| formula | symmetry | case | method | frequency below which heat is carried in 100 nm grains (50%) [cm-1] | frequency below which heat is carried in 100 nm grains (90%) [cm-1] |
|---|---|---|---|---|---|
| Au1 La1 Te2 | Pbcm | at 300 K | r2SCAN+rVV10 | 35 | 98 |
| B5 I1 Mg8 N10 | Imma | at 600 K | r2SCAN | 106 | 295 |
| Mn4SiO7 | P63 | at 600 K | r2SCAN+U | 81 | 298 |
| spinel zirconium(IV) nitride | - | at 600 K | r2SCAN | 95 | 298 |
| Er2 O4 Se1 Si1 | Pbcm | at 600 K | r2SCAN | 68 | 384 |
| Hg1 Li1 O4 P1 | P-42_1m | at 600 K | r2SCAN+rVV10 | 58 | 337 |
| P5 Sb1 | Cm | at 300 K | r2SCAN+rVV10 | 98 | 224 |
| Cd1 Cu2 S1 Se3 Sn1 | Cm | at 300 K | r2SCAN | 36 | 82 |